First-principles data

crystal, space group, case, functional, remark, specific surface energy [J/m²], observed
B2 ScRh, Pm-3m, "(110) surface, 11.3 Å film", rVV10, -, 1.77, -
MoGeSi, I4mm, "(100) surface, 8.2 Å film", DFT (PBE), -, 2.22, -
γ-CuTi, -, "(101) face, 13.8 Å thick film", DFT (PBEsol), doubtful: it includes the strain energy of another functional's geometry, 2.39, -
InY4N5, "Immm, orthorhombic", "(010) face, 7.3 Å thick film", DFT (PBEsol), -, 1.08, -
Fe2S3, "R-3c, rhombohedral", "(0001) face, 9.1 Å thick film", DFT-LDA, doubtful: it includes the strain energy of another functional's geometry, 1.66, -
Al2NP, "R3m, rhombohedral", "(11-20) face, 8.6 Å thick film", PBE+D3, doubtful: it includes the strain energy of another functional's geometry, 0.65, -
antifluorite Na2Se, "Fm-3m, cubic", "(110) face, 19.3 Å thick film", r2SCAN meta-GGA, -, 0.40, -
PdLi2O2, "Immm, orthorhombic", "(010) face, 5.7 Å thick film", AM05, doubtful: it includes the strain energy of another functional's geometry, 0.76, -
V2N3, P-3m1, "(10-10) surface, 7.2 Å film", PET-OMAD-S (machine-learned potential), -, 2.35, -
NaCl-type NaBr, -, "(110) face, 10.5 Å thick film", DFT (PBEsol), -, 0.30, "NaBr (Fm-3m): surface energy 0.178 J/m² ((001) face, extrapolated to 0 K, cleavage or contact angle)"
B1 BiY, -, "(001) face, 6.3 Å thick film", DFT (PBEsol), doubtful: it includes the strain energy of another functional's geometry, 0.58, -
MoRuGe2, P21, "(100) surface, 14.7 Å film", DFT-LDA, doubtful: it includes the strain energy of another functional's geometry, 2.39, -
AgCo, "P-6m2, hexagonal", "(11-20) face, 4.0 Å thick film", EAM (force field), -, 1.41, -
LuAl3, P63/mmc, "(0001) surface, 4.6 Å film", MACE-MPA-0 (machine-learned potential), -, 1.07, -
RuRh, R-3m, "(11-20) surface, 4.0 Å film", r2SCAN meta-GGA, doubtful: it includes the strain energy of another functional's geometry, 2.77, -
Ru, "Fm-3m, cubic", "(111) face, 8.7 Å thick film", DFT (PBE), doubtful: it includes the strain energy of another functional's geometry, 2.43, -
layered hexagonal AlN, P63/mmc, "(10-10) surface, 14.3 Å film", DFT (PBE), -, 1.84, -
NbV2Si6, C222, "(001) surface, 6.5 Å film", DFT (PBE), -, 2.17, -
ordered Cd0.6Zn0.4S0.6Se0.4, "R3m, rhombohedral", "(11-20) face, 4.0 Å thick film", PET-MAD-S 1.6+D3(BJ) (machine-learned potential), -, 0.45, -
ordered Mg0.5Zn0.5O, "R-3m, rhombohedral", "(11-20) face, 7.5 Å thick film", MACE-MPA-0+D3(BJ) (machine-learned potential), -, 2.20, -
PtRu2, "Immm, orthorhombic", "(010) face, 7.6 Å thick film", LDA+SOC, doubtful: it includes the strain energy of another functional's geometry, 3.40, -
Al5Zn2, "C2/m, monoclinic", "(001) face, 8.3 Å thick film", rev-vdW-DF2, doubtful: it includes the strain energy of another functional's geometry, 1.05, -
PdCo, "Pmmm, orthorhombic", "(110) face, 8.5 Å thick film", optB88-vdW, doubtful: it includes the strain energy of another functional's geometry, 1.79, -
gamma′-Co3Ti, -, "(111) face, 8.2 Å thick film", r2SCAN meta-GGA, doubtful: it includes the strain energy of another functional's geometry, 2.45, -